First-principles data

* 2H-TaS2 (space group P63/mmc): TM density of states within about 0.4 eV of the Fermi level 0.626 states/eV per atom
* Ga6Te2Se3S (space group Cm, #8), two-dimensional crystal, 2 layers: SCAN+rVV10 (remark: doubtful) electron affinity 4.1 eV